Computed values

When orthorhombic AlAsO4 (space group C222_1) (-1% isotropic strain within the (001) plane) is calculated with DFT-PBEsol, the theoretical minimum direct band gap is 3.962 eV. We ran DFT-r2SCAN on orthorhombic Na2NiO2 (space group Immm) and found that its conduction-band effective mass is 1.33 m₀. We ran optB86b-vdW on tetragonal MnPd5Bi (space group P4/mmm) (spin spiral, turn angle 120°) (remark: doubtful) and found that its energy relative to the solution from a ferromagnetic initial guess is 44.95 meV per Mn atom. When tetragonal Ca2MgNi4Ga3 (space group P-4m2) is calculated with r2SCAN-L (remark: doubtful: it includes the strain energy of another functional's geometry), the ΔE_f is -0.38 eV per atom. When Gd2CuPtAl8Ge4 (space group C2/m) is calculated with HSEsol, the theoretical electronic band gap is 0.00 eV. When tetragonal HfVSb (space group I4/mmm) is calculated with vdW-DF-cx, the mean density of states in a window of roughly ±0.2 eV centred on E_F is 0.569 states/eV per atom. We ran DFT-PBEsol on hexagonal RbPbBi (space group P6_3mc) and found that its ΔE_f is -0.23 eV per atom. We ran DFT-r2SCAN on Fe5Pb (space group P-3m1) and found that its calculated density is 9.705 g/cm³, its avg. NN distance r_NN is 2.467 angstrom, its length of lattice vector a is 4.210 angstrom, its c lattice constant is 5.422 angstrom and its average distance from the Pb site to its 8 nearest neighbors is 2.716 angstrom.